According to rev-vdW-DF2, a HfS2 monolayer on a polar CuGaP2Se6 monolayer (√3×√3 on 1×1 coincidence cells with 30° rotation, polar layer strained, dipole flipped from away from HfS2 to toward it) (remark: not checked against measurements) has a change in the electrostatic potential jump across the slab (upper minus lower vacuum) of 0.572 V, a change in the HfS2 valence band edge measured from the polar layer's valence band edge of -0.250 eV, a ΔCBO (HfS2 CBM − polar-layer CBM) of -0.298 eV and an atom-averaged electrostatic potential shift, HfS2 minus polar layer of 0.260 V.